Simulation summary

1. a free-standing (-111) film of 8 cation layers cut from monoclinic (P21/c) Hf0.5Zr0.5O2, Hf and Zr in alternate planes, with 4 × (O replaced by 2 F) on each face per 44 Å² cell: PBEsol on r²SCAN+rVV10 geometries (remark: not checked against measurements) magnitude of the vacuum-level step across the film 0.02 eV
2. amorphous multicomponent oxide with In, Ga and Zn cations in a mole ratio of 3:1:1, O atom (bonded to 1 In, 1 Ga and 2 Zn; 3.28 Å from the defect) at an O vacancy (charge 0; the missing O was bonded to 2 In and 2 Zn; nearest metals In at 1.6 Å, In at 1.8 Å, Zn at 2.3 Å, Zn at 2.5 Å and Zn at 3.2 Å): HSE06 on r²SCAN geometries (remark: such values missed their lab check; a learned potential made the glass; includes a lasting rearrangement of the glass) ¹⁷O quadrupolar coupling constant C_Q -2.13 MHz
3. rutile-phase TiO₂ containing 2 Sc and 1 W in place of Ti atoms per 16 formula units, most stable ordering identified (Cm), optimized at zero stress, undistorted rutile axes labeled so that a ≤ b: PBEsol on r²SCAN+rVV10 geometries (remark: not checked against measurements; the rutile cell can't hold a distortion that may lower it) a-axis Born effective charge averaged over the Sc atoms 4.39 e, average Born effective charge of Sc along the b axis 4.39 e, mean Z*_cc(Sc) 5.23 e, a-axis Born effective charge averaged over the O atoms -3.00 e, average Born effective charge of O along the b axis -3.00 e, mean Z*_cc(O) -3.62 e
4. zinc blende BP, Ta interstitial, +1 charge state, 1 × 10²⁰ defects per cm³, excluding phonon scattering by free carriers: PBEsol (partly with r²SCAN force constants) + T-matrix and Boltzmann transport (remark: the same calculation in r2SCAN missed its lab check on dopants that give free carriers; from a small supercell, whose images affect the defect strongly) phonon thermal conductivity k_ph at 300 K for a Casimir length of 20 nm 19.5 W m⁻¹ K⁻¹, phonon thermal conductivity k_ph at 300 K for a Casimir length of 100 nm 32.2 W m⁻¹ K⁻¹, phonon thermal conductivity k_ph at 300 K for a Casimir length of 1000 nm 42.5 W m⁻¹ K⁻¹
5. diamond cubic Si (Fd-3m), Au on Si's site next to B on Si's site, in its lowest form at each charge: DD-r²SCAN (remark: the spin is unsure) relaxation volume in charge state 0 -15.5 Å3, lower bound over defect orientations of the formation energy change per unit tensile biaxial strain in the (001) plane, defect charge 0 44 meV/%, (dE_f/dε_∥)_max over orientations, (001) biaxial strain, tension positive, q = 0 277 meV/%, strain derivative of the defect formation energy for uniaxial stress along [110] (tensile strain positive), charge state 0, minimum over defect orientations -10 meV/%, maximum ∂E_form/∂ε over orientations, uniaxial tension along [110] with lateral relaxation, charge state 0 139 meV/%
6. reactant complex of the gas-phase ligand exchange Al(CH3)2Cl + Al(N(CH3)2)3 → Al(N(CH3)2)(CH3)2 + Al(N(CH3)2)2Cl, spin multiplicity 1: PW6B95-D3(BJ)//ωB97X-D3(BJ) (remark: not checked against measurements) relative enthalpy ΔH at 298 K (isolated reactants taken as zero) -150.1 kJ/mol
7. diamond-cubic Ge, Ga–vacancy pair, at the measured lattice, charge 0, spin 1/2, about Cs symmetry, nucleus: Ge with 4 Ge at 2.45 to 2.48 Å, 2.48 Å from the atom with the most spin, mean of 2 alike: hybrid DFT (HSE06) (remark: sensitive to the k-mesh) N↑ − N↓ in the atom's Voronoi cell 0.050 electrons, s-orbital spin population in the atom's PAW sphere 0.003 electrons, l = 1 component of the spin population in the atom's PAW sphere 0.020 electrons, atomic d spin population ρ_d (PAW sphere) 0.003 electrons
8. amorphous HfO₂ with 2 F substituted for each O at 0.8 per nm², from the bare surface, recoil ejection of HfF from the surface, outward-normal kick to the whole HfF group incl. shared ligands, 5 Hf-O and 1 F-Hf bonds to the surface, Hf 1.08 Å below the highest atom, 1.19 nm² cell, 0 K, one trajectory, 20.49 eV recoil: r²SCAN molecular dynamics (remark: a learned potential made the glass) potential energy gained by the system at time 13.28 fs 2.07 eV, potential energy gained by the system at time 24.21 fs 3.62 eV, potential energy gained by the system at time 37.84 fs 6.04 eV, potential energy gained by the system at time 51.91 fs 7.03 eV, potential energy gained by the system at time 67.86 fs 9.19 eV, potential energy gained by the system at time 85.69 fs 10.85 eV